DFT results

Formula & Theory & Remark & Segregation energy relative to the most stable site in bulk Cu (negative = favourable) [eV] \\
\hline
Al diffusion along the Σ3 (111)[1-10] symmetric tilt grain boundary in fcc Cu & RPBE & the same calculation in r2SCAN missed its lab check & 0.00 \\